bare W(110) vs. amorphous Si3N4 (4.3 nm⁻² NH2, 4.3 nm⁻² NH), initial uptake of tetrakis(ethylmethylamido)hafnium after the inhibitor acetic acid (100 Pa; a full layer wherever it stays), precursor partial pressure 10 Pa by transition-state theory on r2SCAN+rVV10 (no better than guessing on published processes) (remark: this method missed its lab check on sticking probabilities; first steps on ideal surfaces, not a film's selectivity; one patch of a glass that a learned potential made; the slab has a lower form; this approach missed its lab check on selectivity; uptake on Si3N4 may be too low; uptake on W(110) is rough) -> orders of magnitude by which uptake on W(110) is faster than on Si3N4 at 150 °C -22.7, orders of magnitude by which uptake on W(110) is faster than on Si3N4 at 250 °C -18.4, orders of magnitude by which uptake on W(110) is faster than on Si3N4 at 350 °C -15.5